compound	symmetry	system	theory	atomic volume [Å^3/atom]
Al3InAs2Sb2	R3m, #160	at 1.5 GPa	HSE	26.8
MoTiS3Se	P3m1, #156	+1.5% uniaxial strain along [11-20]	HSE06+D3(BJ)	18.0
PtTiSi	F-43m, #216	+2% biaxial strain in the (110) plane	PET-MAD-S 1.6 (machine-learned potential)	17.2
ordered Cd0.8Mg0.2S	I-4m2, #119	-	HSE	24.9
ReSSe	F-43m, #216	-	vdW-DF3-opt1	18.7
Zn2NaRbAs2	P-3m1, #164	-	LDA	23.2
PtPd3Lu4P4	Fmm2, #42	-	GGA-PBEsol	17.6
Ga3In4N2As5	R3m, #160	-	GGA-PBEsol	22.3